Within r2SCAN+rVV10, a short-circuited Ni(111)/HfO2(111)/Ni(111) capacitor with the film in the ferroelectric Pca2_1 phase (6 cation planes thick, fcc Ni strained to fit the film, abrupt single-domain model, polarization counted from cubic fluorite, at the interface that the polarization points toward) (remark: not checked against measurements) is found to have an areal density of contacts from the film's O to the electrode's Ni of 11.1 per nm², a shortest length of contacts from the film's O to the electrode's Ni of 1.90 Å, a mean length of contacts from the film's O to the electrode's Ni of 2.06 Å, an areal density of contacts from the film's Hf to the electrode's Ni of 42.4 per nm², a shortest length of contacts from the film's Hf to the electrode's Ni of 2.65 Å and a mean length of contacts from the film's Hf to the electrode's Ni of 3.16 Å.